First-principles data

Q: What does r2SCAN give for TaVFe (Imma)?
A: The elastic Debye temperature is 383.1 K.

Q: What does HISS give for an atomically thin sheet of Ti₂PSe₂ (R3̄m, rhombohedral) (N = 3 layers)?
A: The density of states within about 0.2 eV of the Fermi level is 0.320 states/eV per atom.